Calculated properties

* Hf3AlC (space group Cmcm): r2SCAN+SOC DOS near EF (about ±0.2 eV) 0.492 states/eV per atom
* fluorite-type PtSn2 (space group Fm-3m), +1.5% biaxial strain in the (111) plane: LDA+SOC DOS near EF (about ±0.2 eV) 0.390 states/eV per atom, average Fermi velocity 7.965 10⁵ m/s
* K₂H₂Te (space group C2/c): PBEsol (remark: without LO-TO splitting) highest optical phonon frequency at Γ 4025 1/cm
* pentaniobium trisilicide (space group I4/mcm), +1.5% uniaxial strain along [100]: HSE06 calculated bandgap energy 0.00 eV [experiment: unstrained Nb5Si3 (I4/mcm): band gap = 0 eV (metallic, no gap)]
* AgInGa₅ (space group P4/mmm): r2SCAN+SOC (remark: doubtful: it includes the strain energy of another functional's geometry) formation energy 0.11 eV atom⁻¹
* GeSe (space group P63/mmc), +2.4% biaxial strain in the (10-10) plane, other dimensions held: MACE-MPA-0 (machine-learned potential) total energy per atom referenced to zero strain 11.83 meV per atom, mean in-plane stress (negative in compression) 3.207 GPa
* K₂CeCu₂S₄ (space group C2/m): r²SCAN formation energy -1.39 eV atom⁻¹
* C6H16O14 (space group P-1), at 1 GPa: M06 (remark: doubtful: the run may have ended in a false, metastable or unconverged electronic or spin state) calculated direct band gap 7.862 eV